DFT results

At the HSE06 hybrid DFT level, a fluorine–molybdenum defect pair (F_i–Mo_In) in bixbyite indium oxide in Ia-3, no. 206 (charge 0, spin 1, on the In site with 6 O at a mean 2.19 Å, about C1 symmetry, nucleus: In with 6 O at 2.11 to 2.21 Å, 3.41 Å from the atom with the most spin) (remark: the isotropic part lacks core polarization) shows a principal ¹¹⁵In hyperfine value (smallest in size) of 72.0 MHz, a principal ¹¹⁵In hyperfine value (middle in size) of 72.2 MHz and a principal ¹¹⁵In hyperfine value (largest in size) of 74.9 MHz.
According to ωB97X-D3(BJ), the gas-phase ligand exchange Ti(N(CH3)2)2Cl2 + Al(CH3)3 → Ti(N(CH3)2)2(CH3)Cl + Al(CH3)2Cl has a Ti-Cl distance (reacting bond in the first reactant) of 2.23 Å, a Ti-Cl Mayer bond order (reacting bond in the first reactant) of 1.03, a Hirshfeld charge on the Ti in the first reactant of 0.45 e, a Al-C distance (reacting bond in the second reactant) of 1.96 Å, a Al-C Mayer bond order (reacting bond in the second reactant) of 1.05 and a Hirshfeld charge on the Al in the second reactant of 0.59 e.
At the r2SCAN-D4/SMD//B3LYP-D4 with 12 explicit outer waters level, the aqueous equilibrium [Co(C3H3O4)(H2O)5]²⁺ ⇌ [Co(C3H2O4)(H2O)4]⁺ + H2O + H⁺ (ligand, in any protonation state: malonate) (remark: the same calculation in ωB97M-V/SMD missed its lab check; the method's mean absolute error on like measurements is 2.6 log units; a structure keeps a stray imaginary mode) shows a pKa at 25 °C of -7.2.
At the HISS level, iron at an interstitial site in gallium arsenide (spin-polarized, total moment 4 μB at charge state +2 and 3 μB at charge state +1, not the lowest-energy structure but a metastable one at charge state +1) (remark: such values missed their lab check) shows a vertical emission energy if radiative (electron capture at charge +2) of 1.14 eV, a vertical photoionization energy (electron release from charge +1) of 1.45 eV, a vertical emission energy if radiative (hole capture at charge +1) of 0.27 eV and a vertical photoionization energy (hole release from charge +2) of 0.58 eV.
At the RPBE ΔSCF on r2SCAN+rVV10 geometries level, a C atom (bonded to F and 2 C; one of 2 alike) of intact adsorbed hexafluorobutadiene on clean (111) surface of aluminum (surface coverage 0.91 nm⁻²) (remark: not checked against measurements; at best metastable, as a reacted form is lower) shows a core-level C 1s binding-energy shift (relative to C bonded to 2 C and F in gaseous C4F6, after adding the adsorbate-free surface's work function) of -3.72 eV.
At the transition-state theory on HSE06//r2SCAN+rVV10 with r2SCAN+rVV10's prefactor level, an isolated Cu adatom on a 1T-PtS2 monolayer (remark: the same calculation in r2SCAN+rVV10 missed its lab check on barriers; the program warned about an electronic state; may depend on the cell and k-mesh) shows a rate per path of hopping in the easiest direction (25 °C) of 5.2e+08 s⁻¹, a rate per path of hopping in the easiest direction (100 °C) of 2.8e+09 s⁻¹, a rate per path of hopping in the easiest direction (250 °C) of 1.8e+10 s⁻¹ and a rate per path of hopping in the easiest direction (400 °C) of 5.3e+10 s⁻¹.
At the RPBE//rev-vdW-DF2 level, H abstraction from N2H4* forming NH2NH* and H* on Rh(211) functionalized with 1.7 acac per nm² (1.78 nm² cell, acac: acetylacetonate) (remark: the clean surface's cell may differ in width) shows an energy of the transition state less that on the clean surface, both relative to the gas of 0.21 eV.
At the r2SCAN meta-GGA level, manganese replacing tungsten in monoclinic tungsten trioxide in P21/c, no. 14 shows a unpaired electrons (charge -2) of 3, a unpaired electrons (charge -4) of 3, a local moment on the Mn atom (charge -2, in its PAW sphere) of 2.57 μB and a local moment on the Mn atom (charge -4, in its PAW sphere) of 2.27 μB.
According to rev-vdW-DF2, CH3 on dmap-precovered (3.3 nm⁻²) Al-terminated θ-CuAl2(001) (1.83 nm² cell, dmap: 1-dimethylamino-2-propoxide) has a shortest bond from adsorbate C to surface Al of 2.01 Å and a C-H bond length within the adsorbate of 1.10 Å.
At the TASK level, O_i point defect near the interface of a-HfO2 on a-InGa3Zn2O8 (site 1.0 Å deep on the a-InGa3Zn2O8 side of interface 2, coordination 1 Hf + 1 In + 2 O for q = +2, 2 Hf + 1 In for q = -2) (remark: one site in one model; a metastable level in HSE06; the glass itself may hold the carrier; the defect moves or rebonds away from this site; the same calculation in HSE06 missed its lab check) shows a transition level above valence band of amorphous InGa3Zn2O8 (0/-1) of 2.01 eV.
At the r2SCAN meta-GGA level, Mn on the Ni site at the (101) twin boundary in MnP-type NiSi (0.99 solutes per nm² of boundary) (remark: not checked against measurements; a lower structure may exist; the solute's site lies off the boundary plane; the functionals disagree on the sign) shows a segregation energy from the same sort of site in bulk NiSi (negative if bound) (most stable site) of -0.04 eV.
At the HSE06 hybrid DFT level, Sb on Ge's site next to a vacancy of Ge in rutile GeO2 in P42/mnm (charge -2, spin 1/2, about C1 symmetry, nucleus: O with 3 Ge at 1.88 to 1.93 Å, 2.47 Å from the atom with the most spin) shows an isotropic ¹⁷O hyperfine coupling a of -16.7 MHz, an axial ¹⁷O hyperfine coupling b (A∥ = a + 2b) of -13.5 MHz, a quadrupole coupling eQVzz/h of ¹⁷O of 7.03 MHz, a field-gradient asymmetry η of 0.08, a net spin on the atom (in its Voronoi cell) of 0.071 electrons and a net s spin on the atom (in its PAW sphere) of 0.003 electrons.
According to DFT (PBEsol), the band of the bend of OH bonded to Si (mixed with the motion of the slab's own bonds; the 3rd highest in wavenumber of 3 such; 2 modes per cell) at the reacting site after the step O-H* + O-MoOCl3* → (O)2MoOCl2* + HCl (earlier: MoOCl4 binds at O-H and loses Cl as HCl) on a-SiO2 (4.1 OH/nm²) (cell covering 1.5 square nanometres) (remark: not checked against measurements; one small patch, and a learned potential made the glass; another conformer than in r2SCAN+rVV10; the product may have lower forms) has an infrared intensity (per cell, field normal to the surface) of 52 km/mol.
At the TASK on r2SCAN geometries level, MgZnO2 (Pmc21) with H on 3.12% of the O sites (1.3×10²¹ cm⁻³) (ordered alloy, periodic array of neutral dopants, site beside 2 Mg and 2 Zn, at the undoped r2SCAN lattice, site symmetry m, no spin-orbit coupling) (remark: not checked against measurements; another form is close in energy, and other methods may prefer it) shows a spectral weight kept by the unfolded band (at the Fermi surface) of 69 %, a share of the band on H (at the Fermi surface) of 0.9 % and a share of the band on the replaced atom before doping (at the Fermi surface) of 2.1 %.
At the HSE06 on r2SCAN geometries level, an O atom (bonded to 2 In and 1 Ga; 3.41 Å from the defect) at an O vacancy (charge +2; the missing O was bonded to 1 In and 2 Ga; nearest metals In at 2.4 Å, Ga at 2.9 Å, In at 3.3 Å, Ga at 3.4 Å and Ga at 3.5 Å) in amorphous In-Ga-O with In:Ga = 1:1 (remark: such values missed their lab check; a learned potential made the glass; includes a lasting rearrangement of the glass) shows a quadrupole coupling C_Q of ¹⁷O of 6.48 MHz.
According to DD-PBE0 on HSE06 geometries, a fluorine–boron defect pair (F_C–B_Si) in 4H-silicon carbide (4H polytype, charge +1, spin 1/2, on the hexagonal site of Si and the quasi-cubic site of C, about C1 symmetry, nucleus: F with 2 Si at 1.83 to 1.85 Å, part of the defect, 2.57 Å from the atom with the most spin) (remark: this charge is never the stable one) has an isotropic ¹⁹F hyperfine coupling a of 1457 MHz, an axial ¹⁹F hyperfine coupling b (A∥ = a + 2b) of 48.8 MHz and a net spin on the atom (in its Voronoi cell) of 0.105 electrons.